Simulation summary

Q: What does DFT-r2SCAN give for LiCd2GaS4 (I-4, tetragonal) ((001) in-plane biaxial strain of +4.5%, no out-of-plane cell relaxation)?
A: The hole mass (harmonic mean over directions) is 0.601 m_e, the energy relative to the unstrained cell is 30.24 meV/atom and the mean in-plane stress, positive in tension is 4.450 GPa.

Q: What does DFT-r2SCAN give for SrSiCl6 (Fm-3m, cubic) (remark: doubtful)?
A: The hole mass (harmonic mean over directions) is 2.197 m_e.

Q: What does optB86b-vdW give for Ba2SnTe3 (C2/c, monoclinic) (remark: doubtful)?
A: The hole mass (harmonic mean over directions) is 1.390 m_e.

Q: What does r2SCAN+D3(BJ) give for C4H4I2ZnN2 (Imma, orthorhombic)?
A: The hole mass (harmonic mean over directions) is 0.684 m_e.

Q: What does LDA (VWN) give for Kr (P63/mmc) (at 8 GPa)?
A: The hole mass (harmonic mean over directions) is 1.031 m_e.

Task: estimate the DFT-r2SCAN result for ScGaO3 (Pmn21, orthorhombic) (remark: doubtful).
Answer: hole mass (harmonic mean over directions) 1.753 m_e

Q: What does DFT (LDA) give for Fr2NiH4 (I4/mmm, tetragonal) (remark: doubtful)?
A: The hole mass (harmonic mean over directions) is 6.576 m_e.

Task: estimate the DFT (LDA) result for C3H5ClN2O (P21/c, monoclinic) (remark: doubtful).
Answer: hole mass (harmonic mean over directions) 4.216 m_e